Mn2MoS2Se4 in #156 by r²SCAN+rVV10 => optical reflectivity at a wavelength of 589 nm 37.47 %, RI at 589 nm 3.464, imaginary refractive index (589 nm) 1.494, RI at 193 nm 1.508, imaginary refractive index (193 nm) 1.753
ZnCdHg4S2Se4 in Cm, +4.5% biaxial strain in the (100) plane, other dimensions held by Stillinger-Weber (force field) => strain energy per atom 41.72 meV/atom, mean biaxial stress (tension positive) 5.281 GPa
Fe9Al2In in P-3m1 by PBEsol => B_0 181 GPa
C22H24Se4 in #2 by HSE06+D3(BJ) => formation enthalpy -0.01 eV atom⁻¹
Ca2In in #62, -1% biaxial strain parallel to (001) by PBEsol => DOS within ~0.4 eV of E_F 0.789 states/eV per atom, strain energy per atom 1.605 meV/atom, mean biaxial stress (tension positive) -0.649 GPa
MoPt3Si5 in #156 by PBEsol => DOS within ~0.2 eV of E_F 0.508 states/eV per atom
ScTiRh2 in #123 by PET-OMat-S (machine-learned potential) => elastic constant C44 55.43 GPa, Poisson's ratio (Voigt–Reuss–Hill average) 0.330, polycrystalline longitudinal sound velocity 5.381 km s⁻¹, transverse sound velocity v_t of the polycrystalline aggregate 2.709 km s⁻¹, Debye temperature (elastic) 358.8 K
Cs2Sr2PAs in P4mm by PBEsol+D3(BJ) => formation enthalpy -0.83 eV atom⁻¹